Computed values

crystal; space group; method; remark; result; expt.
orthorhombic LaAgSn; Pnma, No. 62; r²SCAN; -; "reflectance at 450 nm 49 %; reflectance at 550 nm 49 %; reflectance at 633 nm 49 %; reflectance at 650 nm 49 %"; -
Rb3MnCl5; I4/mcm; r²SCAN+U+rVV10; -; "ab-plane hole mass 15 m0; hole mass parallel to the c-axis 16 m0"; -
tetragonal SrMnFeP2; I-4m2, No. 119; r²SCAN; -; "plasma frequency 1.38 eV; square root of the mean-square Fermi velocity 2.21 ×10⁵ m/s; ρ_0 × λ 59.3 ×10⁻¹⁶ Ω m²; ħω_p,min 1.36 eV; ω_p,max 1.39 eV; product of bulk resistivity and mean free path (ρ_0λ) along the optimal axis 55.8 ×10⁻¹⁶ Ω m²"; -
tetragonal Hf4GaAl; P4/mcc, No. 124; r²SCAN; -; "unscreened Drude plasma frequency ħω_p 3.75 eV; smallest principal value of unscreened ħω_p 3.08 eV; lowest plasmon energy 16.43 eV; total solar absorptance of an opaque surface 46 %; daylight transmittance of a 10 nm film 31 %; hyperbolic bandwidth 0.00 eV"; -
monoclinic Na3YBi2Se6; C2/m, No. 12; r²SCAN+rVV10; -; E_f -1.24 eV/atom; -
trigonal Mo2TeS3; P3m1, No. 156; HSE06; -; calculated band gap 0.57 eV; -
Zr2TaPd; P4/mmm; r²SCAN; -; electronic density of states at the Fermi level N(E_F) 0.79 per eV per atom; -
AgGaSnSe4; I-4; HSE06; -; calculated band gap 1.75 eV; AgGaSnSe4 (tetragonal): band gap 1.7 eV
tetragonal La2CoZnIn; P4/mmm, No. 123; r²SCAN; -; "modulus of the cobalt nuclear quadrupole coupling e²Qq/h 156 MHz; highest Co NQR frequency 33.5 MHz; electric field gradient (EFG) V_zz at zinc nuclei -14.0 ×10²¹ V/m²; Zn quadrupolar asymmetry parameter η_Q 0.00; modulus of the zinc nuclear quadrupole coupling e²Qq/h 41.4 MHz; highest Zn NQR frequency 12.4 MHz"; -
orthorhombic Sr3Ni2P3; Cmcm, No. 63; r²SCAN; -; "λ_dip (reflectance) 560 nm; dip reflectivity R_dip 37 %"; -
Cs3Sr2Br7; I4/mmm; r²SCAN+rVV10; -; "energy above the convex hull 41 meV/atom; E_coh 3.60 eV/atom; ρ_calc 3.67 g/cc"; -
La(SH)S; P21/m; r²SCAN; elastically unstable; "elastic modulus c11 87.1 GPa; elastic modulus c12 31.6 GPa; elastic modulus c13 35.9 GPa; elastic modulus c22 65.5 GPa; elastic modulus c23 26.2 GPa; elastic modulus c33 73.4 GPa"; -